First-principles data

## zinc-blende SiC (3C, F-43m) with 3.12% Sb substitution on the C sublattice (1.5×10²¹ dopants/cm³), periodic charge-neutral doping, pristine r2SCAN lattice constants, SOC not included
r²SCAN results
remark: not checked against measurements
mean energy of the Sb p level in the valence band (above the valence band edge): -0.36 eV
bottom of the Sb p level in the valence band (above the valence band edge): -0.80 eV
top of the Sb p level in the valence band (above the valence band edge): -0.03 eV
filling of the Sb p level in the valence band: 100 %
share on Sb of the Sb p level in the valence band: 30 %

## P63mc 4H-SiC with 2.08% Sb occupancy of the C sublattice (1.0×10²¹ cm⁻³), periodically repeated neutral dopants, h site coordinated by 4 Si, r2SCAN lattice constants of the pristine host, site symmetry 3m, no SOC
HSE06 on r2SCAN geometries results
remark: not checked against measurements; another form is close in energy, and other methods may prefer it
mean energy of the Sb p level in the valence band (above the valence band edge): -0.28 eV
bottom of the Sb p level in the valence band (above the valence band edge): -0.37 eV
top of the Sb p level in the valence band (above the valence band edge): -0.16 eV
filling of the Sb p level in the valence band: 100 %
share on Sb of the Sb p level in the valence band: 29 %

## Sb-doped 4H-SiC (P6₃mc, 1.56% of C sites substituted, 7.6×10²⁰ cm⁻³), periodically repeated neutral dopants, h site coordinated by 4 Si, r2SCAN lattice constants of the pristine host, site symmetry 3m, no SOC
r²SCAN results
remark: not checked against measurements; another form is close in energy, and other methods may prefer it; the valence band edge is ill-defined
mean energy of the Sb p level in the valence band (above the valence band edge): -0.020 eV
bottom of the Sb p level in the valence band (above the valence band edge): -0.31 eV
top of the Sb p level in the valence band (above the valence band edge): 0.32 eV
filling of the Sb p level in the valence band: 100 %
share on Sb of the Sb p level in the valence band: 29 %